First-principles data

## rosiaite-type CaSb<sub>2</sub>O<sub>6</sub>
GGA-PBEsol results
remark: without LO-TO splitting
top optical phonon: 639 cm-1

## Ga3PN2 (Cmc21), on the lattice of Ga3AsN2
HSE results
lowest optical phonon at the zone centre (negative if imaginary): 118.0 cm⁻¹

## Mg<sub>2</sub>Cd<sub>3</sub>Se<sub>5</sub> (R-3m, no. 166)
optB88-vdW results
calculated smallest direct gap: 0.543 eV

## SrLaAgSe<sub>3</sub> (Cmcm, no. 63)
HSE results
volume: 27.8 Å³/atom

## BaGa<sub>4</sub>Si<sub>3</sub> (P4/mmm, no. 123)
r²SCAN results
density of states within about 0.2 eV of the Fermi level: 0.280 states/eV per atom

## Sc2ZnAl3 (R-3m), +1.5% biaxial strain in the (0001) plane
r²SCAN results
density of states within about 0.2 eV of the Fermi level: 0.670 states/eV per atom
energy relative to the unstrained cell: 5.385 meV/atom
mean in-plane stress, positive in tension: 3.132 GPa

## Pt<sub>4</sub>In<sub>7</sub>Sn (P-43m, no. 215)
GGA-PBEsol results
bulk modulus: 106 GPa

## TaRe<sub>2</sub>MoP<sub>4</sub> (P3m1, no. 156)
SCAN results
density of states within about 0.2 eV of the Fermi level: 0.506 states/eV per atom

## Na<sub>2</sub>ZnSiSe<sub>4</sub> (I-4, no. 82)
DFT-LDA results
energy of formation: -0.77 eV/atom

## Y<sub>2</sub>AgSn (Fm-3m, no. 225)
GGA-PBEsol results
bulk modulus: 74 GPa

## K<sub>2</sub>YTlI<sub>6</sub> (R3, no. 146)
r²SCAN results
static permittivity: 8.0

## Mo3Ir2Cu3 (Amm2)
r²SCAN results
density of states within about 0.2 eV of the Fermi level: 0.942 states/eV per atom

## Ge<sub>2</sub>S<sub>3</sub>Te (P3m1, no. 156)
r2SCAN+rVV10 results
volume: 21.7 Å³/atom

## AlGa3S2Se4 (Cm)
r²SCAN results
hole mass (harmonic mean over directions): 0.465 m_e
highest zone-centre vibration of the computed cell: 476.1 cm⁻¹
energy of mixing from Ga2SSe2 and Al2SSe2 in the I41md structure: 1.715 meV/atom

## Ca<sub>4</sub>BiTe<sub>2</sub>Br (I4/mmm, no. 139)
GGA-PBEsol results
elastic Debye temperature: 228.1 K

## LiIn3P2Se2 (P-4m2)
OFR2 results
energy of formation: -0.63 eV/atom